* Li3PSe4 (lithium tetraselenophosphate) (I-42m): r²SCAN median photon energy hν for optical transitions 6.636 eV
* Zr5Te6 (P-3m1), Lu_{Zr} (site 1 of 4), 1 of 15 replaced: vdW-DF-cx DOS within ~0.4 eV of E_F 0.645 states/eV per atom
* Ag3Cu3P2S8 (P1), Co_{Cu} (site 2 of 3), 1 of 6 replaced: GGA-PBEsol total magnetization of the cell 2 μB, largest atomic spin magnetic moment 1.553 μB
* CdZn2S2Se(11-20) slab (R3m), 7.9 Å slab: DFT-LDA calculated electronic band gap 1.82 eV
* Cs2Ga3(101) slab (I4/mmm), 17.3 Å slab: r²SCAN avg. NN distance r_NN 3.047 Å, slab thickness d between the centres of the outermost atoms 17.23 Å, shortest interatomic distance 2.535 Å
* SrCa2PbTe4 (P2/m), H_{i}^{×}, supercell size: 32 atoms: GGA-PBEsol total magnetization of the cell 1 μB, largest atomic spin magnetic moment 0.285 μB
* Sc4As3Te (Cmmm), Lu substituting for Sc (next to 5 As and 1 Te), 1 in 16: r²SCAN DOS within ~0.4 eV of E_F 0.289 states/eV per atom
* La4Pd2Ag5 (P2/m): vdW-DF-cx DOS within ~0.4 eV of E_F 0.697 states/eV per atom
* KHgS(001) slab (C2/m), 21.3 Å slab: PBE0@PBE calculated electronic band gap 2.35 eV
* Nb3CrFe8 (Cm), Co_{Fe} (site 1 of 4), 1 of 24 replaced: PET-OMat-S (machine-learned potential) energy of substitution -0.02 eV
* HfSe3 (P21/m), Lu substituting for Hf, 1 in 8: rVV10 energy of substitution -0.08 eV
* Ti4AlSiN2(11-20) slab (P-6m2), 5.9 Å slab: r²SCAN+D3(BJ) surface formation energy 2.67 J/m^2
* BaCuO6I (P312): DD-r²SCANH (remark: doubtful) calculated max. energy gap near E_F 3.080 eV
* α-tantalum hemicarbide (P-3m1): DFT-LDA DOS within ~0.4 eV of E_F 0.300 states/eV per atom
* KAsF6 (R-3m), (11-20) surface, 3.7 Å film: WC surface formation energy 0.10 J/m^2
* CsMg4PAs2 (P4/mmm), P_{i}^{×}, supercell size: 32 atoms: GGA-PBEsol displacement d_max of the most displaced host atom 0.170 Å